Computed values

Q: What does RPBE give for HfZrTi2O8 [Pm] (-1% uniaxial strain along [001])?
A: The calculated band gap is 3.33 eV.

Q: What does PBE0@PBE give for AgBaF$_{6}$Ga [P312, #149]?
A: The calculated smallest direct gap is 5.549 eV.